ScTe8Y6 (space group #225) / r2SCAN+rVV10 / λ_dip (reflectance): 600 nm / R_min at the reflectivity dip: 12 %
Ga3Mg8Zn2 (space group #65) / r²SCAN / λ_dip (reflectance): 520 nm / R_min at the reflectivity dip: 67 %
AlCa2Pt2Zn (space group #72) / r²SCAN / λ_dip (reflectance): 400 nm / R_min at the reflectivity dip: 40 %
AsTa3Te3 (space group #176) / r²SCAN / λ_dip (reflectance): 430 nm / R_min at the reflectivity dip: 35 %
CoGe2 (space group Cmce) / r²SCAN / λ_dip (reflectance): 630 nm / R_min at the reflectivity dip: 42 %
C2RuSc2 (space group #127) / r²SCAN / λ_dip (reflectance): 430 nm / R_min at the reflectivity dip: 45 %
Ba5SrZn4 (space group #123) / r²SCAN / λ_dip (reflectance): 580 nm / R_min at the reflectivity dip: 57 %
NiAuS2 (space group P63/mmc) / r²SCAN / λ_dip (reflectance): 630 nm / R_min at the reflectivity dip: 34 %
HfPd4TiZn2 (space group #123) / r²SCAN / λ_dip (reflectance): 400 nm / R_min at the reflectivity dip: 39 %
Ni2TiZr (space group #166) / r²SCAN / λ_dip (reflectance): 420 nm / R_min at the reflectivity dip: 45 %
HfPtRh2 (space group #123) / r²SCAN / λ_dip (reflectance): 570 nm / R_min at the reflectivity dip: 42 %
rocksalt thorium nitride (space group #225) / r²SCAN / λ_dip (reflectance): 420 nm / R_min at the reflectivity dip: 6 %
CoPdSn4 (space group R-3m) / r²SCAN / λ_dip (reflectance): 520 nm / R_min at the reflectivity dip: 49 %
Al4CoNd (space group #51) / r²SCAN / λ_dip (reflectance): 460 nm / R_min at the reflectivity dip: 51 %
CaLa2Sb2 (space group #127) / r2SCAN+rVV10 / λ_dip (reflectance): 670 nm / R_min at the reflectivity dip: 36 %
CGa2Sc6 (space group #225) / r²SCAN / λ_dip (reflectance): 460 nm / R_min at the reflectivity dip: 40 %
Al5Ta4 (space group #139) / r²SCAN / λ_dip (reflectance): 540 nm / R_min at the reflectivity dip: 46 %
Fe5Rh (space group #123) / r²SCAN / λ_dip (reflectance): 470 nm / R_min at the reflectivity dip: 53 %
CaIrMgSn (space group #36) / r²SCAN / λ_dip (reflectance): 420 nm / R_min at the reflectivity dip: 40 %
AlCu2InPt2Zr2 (space group #115) / r²SCAN / λ_dip (reflectance): 410 nm / R_min at the reflectivity dip: 41 %
Ca2N (space group Fd-3m) / r²SCAN / λ_dip (reflectance): 420 nm / R_min at the reflectivity dip: 16 %
Al2Au4Sr3Zn2 (space group #164) / r²SCAN / λ_dip (reflectance): 530 nm / R_min at the reflectivity dip: 54 %
AlAuBaIn2 (space group #107) / r²SCAN / λ_dip (reflectance): 500 nm / R_min at the reflectivity dip: 51 %
BaGeP (space group #51) / r2SCAN+rVV10 / λ_dip (reflectance): 420 nm / R_min at the reflectivity dip: 26 %